First-principles data

We ran EAM (force field) on L12 TaCo3 (Pm-3m) (+1.5% biaxial strain in the (001) plane, other dimensions held) (remark: without LO-TO splitting) and found that its highest zone-center phonon is 270 cm-1.
We ran DFT (r2SCAN) on HgGaSbTe (R3m) (remark: without LO-TO splitting) and found that its highest zone-center phonon is 207 cm-1.